Simulation summary

* La2AuAgSi2 in P-6m2: hybrid DFT (HSE06) mean density of states in a window of roughly ±0.2 eV centred on E_F 0.328 states/eV per atom
* FeIrZn4 in C2/m: hybrid DFT (HSE06) net magnetization 0.00 μB/atom
* Cs2CaZn2S4 in C2/m, uniaxial [010] strain of +2%: hybrid DFT (HSE06) theoretical band gap E_g 3.59 eV
* VS2H in R3m, uniaxial [1-100] strain of +3%: B1WC theoretical band gap E_g 1.79 eV
* BeRuSi in I4mm: SevenNet-l3i5+D3(BJ) (machine-learned potential) cell volume per atom 10.9 Å³/atom
* MoRu6Co in Cmm2: DFT (r2SCAN) cell volume per atom 13.4 Å³/atom
* Co2PtCu in Pmmm: EAM (force field) cell volume per atom 11.9 Å³/atom
* In2Al4N3As3 in P3m1, +3% shear strain between [0001] and [1-100]: hybrid DFT (HSE06) theoretical band gap E_g 0.00 eV
* RuCo4Ni3 in Pmmm: MS0 net magnetization 1.18 μB/atom
* BaGa in P-1: DFT (PBEsol) theoretical band gap E_g 0.00 eV
* Ru2In3Pb in Pmna: OFR2 mean density of states in a window of roughly ±0.4 eV centred on E_F 0.591 states/eV per atom
* InSb5Te9 in P3m1: r²SCAN+D3(BJ) lattice parameter a 4.280 angstrom, cell parameter along the c axis 30.73 angstrom, mass per unit volume 6.376 g/cc, mean nearest-neighbour distance 3.011 angstrom
* MgCaSTe in Amm2: DFT (r2SCAN) cell volume per atom 26.9 Å³/atom
* W2MoO6 in P-31m: RPA@r²SCAN formation enthalpy -1.84 eV/atom
* C40 CrSi2, uniaxial [11-20] strain of +1%: DFT (PBEsol) theoretical band gap E_g 0.32 eV; vs experimental value: unstrained CrSi2 (C40, P6222): band gap = 0.35 eV (single crystal)
* Cd2Sn2SiO8 in C2/m: r²SCAN+D3(BJ) (remark: doubtful: it includes the strain energy of another functional's geometry) formation enthalpy -1.75 eV/atom